Calculated properties

When HgBr2·H2O in Cmc21 is calculated with hybrid DFT (HSE06), the calculated band gap is 3.27 eV.
When PdZnIn4 in P4/mmm is calculated with DFT (r2SCAN), the calculated band gap is 0.00 eV.
Experimentally, CsSmCdSe3 (Cmcm) has a band gap of 2.45 eV (single crystal, (001) face). We ran hybrid DFT (HSE06) on CsSmCdSe3 in Cmcm (remark: 4f levels left out) and found that its calculated band gap is 3.04 eV.
We ran hybrid DFT (HSE06) on Ag3BiS3 in R3c and found that its calculated band gap is 1.60 eV.
We ran hybrid DFT (HSE06) on Sr2Cu3O4Cl2 in I4/mmm and found that its calculated band gap is 2.47 eV.
We ran hybrid DFT (HSE06) on Th3As2N2 in C2/m and found that its calculated band gap is 0.95 eV.
We ran r2SCAN+U on sodium tetrafluoroferrate in P21/c and found that its calculated band gap is 3.82 eV.
When MnTi3S6 in P-31c is calculated with hybrid DFT (HSE06), the calculated band gap is 0.21 eV.
We ran hybrid DFT (HSE06) on Cs3Zn2CoF9 in R-3m and found that its calculated band gap is 4.68 eV.
When C4H12AlLi in P21/c is calculated with hybrid DFT (HSE06), the calculated band gap is 5.85 eV.
We ran hybrid DFT (HSE06) on KSm(SO4)2 in P-1 (remark: 4f levels left out) and found that its calculated band gap is 7.50 eV.
We ran hybrid DFT (HSE06) on Rb3CaPu2S6 in C2/m and found that its calculated band gap is 0.30 eV.